First-principles data

At the r2SCAN meta-GGA level, CoIn2Pd (space group P4/mmm) shows a mean Bader atomic volume of cobalt of 14.2 Å^3, a mean Bader atomic volume of palladium of 18.4 Å^3 and a mean Bader atomic volume of indium of 16.6 Å^3.
According to r2SCAN meta-GGA, PtRh5Zr6 (space group Immm) has a mean Bader atomic volume of zirconium of 13.6 Å^3, a mean Bader atomic volume of rhodium of 21.8 Å^3 and a mean Bader atomic volume of platinum of 24.6 Å^3.